Simulation summary

Crystal, System, Method, Remark, Energy of the pre-reaction complex relative to the gas-phase molecule and the bare glass [eV]
a-As2Se3, "reaction Se-Se + H2O → Se-OH + H-Se of one molecule with one Se-Se bond, at one 2.37 Å bond picked as typical, with the attacked Se bonded to 1 Se and 1 As, and the leaving Se to 1 Se and 1 As at an angle of 101° to the bond", r2SCAN on r2SCAN+rVV10 geometries, not checked against measurements; a learned potential made the glass, -0.09